Crystal  Symmetry  Functional  Result
Y2Ru5InSi2  P4/mbm  r²SCAN  occupation n_4d per Y atom 2.0; centroid of the occupied Y 4d PDOS (EF = 0) -2.32 eV; occupation n_4d per Ru atom 7.5; centroid of the occupied Ru 4d PDOS (EF = 0) -1.99 eV; occupation n_5s per In atom 1.0; centroid of the occupied In 5s PDOS (EF = 0) -6.04 eV
ScY2CaS4  P2/m  r²SCAN  Fermi-level density of states 0.41 per eV per atom